DFT (r2SCAN) run on NiCrO4 (space group Cmcm), (111) slab finished: surface formation energy = 0.79 J m-2
DFT (r2SCAN) run on TaCuSi (space group I4/mmm) finished: shear modulus of elasticity = 107 GPa, tensile modulus = 274 GPa